Simulation summary

* rhombohedral-stacked MoS₂ bilayer in the AbA BcB configuration, anion sites in capitals, lowest plane first, at a biaxial strain of +4%: optB86b-vdW (remark: not checked against measurements) dipole potential step (upper vacuum relative to lower vacuum) -71.7 mV, ω_shear (rigid layers) 23.0 cm-1, wavenumber of the rigid-layer breathing mode 37.7 cm-1, valence band splitting at the K point (top two bands) 77 meV, V_top − V_bottom (mean electrostatic potential at each layer's atoms) -70.8 mV
* parallel bilayer of SnSe2 on ZrSe2 midway between AbC AbC and AbC BcA stacking, stacking sequence read from the bottom up, capital letters denote anions, lattice-matched by strain: rev-vdW-DF2 (remark: not checked against measurements) dipole potential step (upper vacuum relative to lower vacuum) -24.3 mV
* parallel bilayer of H-WTe2 on H-MoTe2 in AbA BcB stacking, stacking sequence read from the bottom up, capital letters denote anions, lattice-matched by strain: optB86b-vdW (remark: not checked against measurements) dipole potential step (upper vacuum relative to lower vacuum) -12.6 mV, ω_shear (rigid layers) 14.8 cm-1, wavenumber of the rigid-layer breathing mode 23.1 cm-1
* bilayer of WSSe (S-W-Se from the bottom) midway between AbA BaB and AbA CbC stacking, site letters run upward through the stack, cations lowercase and anions uppercase: optB86b-vdW (remark: not checked against measurements) dipole potential step (upper vacuum relative to lower vacuum) 1376.0 mV
* 4-layer stack of H-MoTe2 in AbA CaC BcB CbC stacking, site letters run upward through the stack, cations lowercase and anions uppercase: HSE06-D3(BJ) on r²SCAN+rVV10 geometries (remark: not checked against measurements) dipole potential step (upper vacuum relative to lower vacuum) 104.6 mV, perpendicular 2D polarization P_⊥ (positive from bottom to top) 0.926 pC/m
* parallel bilayer of PtS2 on H-MoTe2 in AbA AbC stacking, stacking sequence read from the bottom up, capital letters denote anions, lattice-matched by strain: HSE06-D3(BJ) on r²SCAN+rVV10 geometries (remark: not checked against measurements) dipole potential step (upper vacuum relative to lower vacuum) -54.5 mV
* bilayer of WSSe (Se-W-S from the bottom) on MoSe2 in AbA AcA stacking, stacking sequence read from the bottom up, capital letters denote anions, lattice-matched by strain: rev-vdW-DF2 (remark: not checked against measurements) dipole potential step (upper vacuum relative to lower vacuum) -691.9 mV
* parallel bilayer of SnSe2 on GaSe midway between AbbA BcA and AbbA CaB stacking, stacking sequence read from the bottom up, capital letters denote anions, lattice-matched by strain: optB86b-vdW (remark: not checked against measurements) dipole potential step (upper vacuum relative to lower vacuum) -69.4 mV
* bilayer of WSSe (S-W-Se from the bottom) on MoSSe (S-Mo-Se from the bottom) midway between AbA BaB and AbA CbC stacking, stacking sequence read from the bottom up, capital letters denote anions, lattice-matched by strain: optB86b-vdW (remark: not checked against measurements) dipole potential step (upper vacuum relative to lower vacuum) 1420.9 mV
* a parallel bilayer of SnS2 on GaSe in AbbA CaB stacking, sites lettered from the bottom, anions in capitals, strained to a common lattice: optB86b-vdW (remark: not checked against measurements) dipole potential step (upper vacuum relative to lower vacuum) -67.8 mV, ω_shear (rigid layers) 15.7 cm-1, wavenumber of the rigid-layer breathing mode 28.4 cm-1
* a parallel bilayer of HfS2 on ZrS2 midway between AbC AbC and AbC BcA stacking, sites lettered from the bottom, anions in capitals, strained to a common lattice: HSE06-D3(BJ) on r²SCAN+rVV10 geometries (remark: not checked against measurements) dipole potential step (upper vacuum relative to lower vacuum) 15.1 mV
* Ga₂S₃/Ga₂S₃ bilayer with α-In₂Se₃-type layers, sixfold sides facing each other and stacking sequence AbBcA BaCcB, site letters run upward through the stack, cations lowercase and anions uppercase: rev-vdW-DF2 (remark: not checked against measurements) dipole potential step (upper vacuum relative to lower vacuum) 35.1 mV, ω_shear (rigid layers) 16.0 cm-1, wavenumber of the rigid-layer breathing mode 28.5 cm-1, V_top − V_bottom (mean electrostatic potential at each layer's atoms) 32.5 mV
* 2 QL α-In₂Se₃ film (AcBbA BcCaB from bottom to top, four-coordinate sides face to face), vertical pressure P_z = 4 GPa, site labels in bottom-up order, uppercase anions: rev-vdW-DF2 (remark: not checked against measurements; a layer's own planes slip at some shifts, so it may keep its form only by symmetry) dipole potential step (upper vacuum relative to lower vacuum) -17.1 mV, ω_shear (rigid layers) 21.9 cm-1, wavenumber of the rigid-layer breathing mode 37.8 cm-1, V_top − V_bottom (mean electrostatic potential at each layer's atoms) -15.2 mV
* bilayer HfSe₂ stacked AbC AcB with one layer rotated in plane by 180°, vertical pressure P_z = 2 GPa, site labels in bottom-up order, uppercase anions: optB86b-vdW (remark: not checked against measurements) dipole potential step (upper vacuum relative to lower vacuum) 98.6 mV, ω_shear (rigid layers) 16.2 cm-1, wavenumber of the rigid-layer breathing mode 37.6 cm-1, V_top − V_bottom (mean electrostatic potential at each layer's atoms) 81.1 mV
* antiparallel bilayer of CdI2-type CaCl2 on InSe in AbbA CbA stacking, stacking sequence read from the bottom up, capital letters denote anions, lattice-matched by strain: rev-vdW-DF2 (remark: not checked against measurements) dipole potential step (upper vacuum relative to lower vacuum) 128.5 mV, ω_shear (rigid layers) 17.1 cm-1, wavenumber of the rigid-layer breathing mode 30.9 cm-1
* parallel bilayer of Bi2Se3 on InSe in AbbA CaBcA stacking, stacking sequence read from the bottom up, capital letters denote anions, lattice-matched by strain: optB86b-vdW (remark: not checked against measurements) dipole potential step (upper vacuum relative to lower vacuum) 3.8 mV, ω_shear (rigid layers) 12.5 cm-1, wavenumber of the rigid-layer breathing mode 21.6 cm-1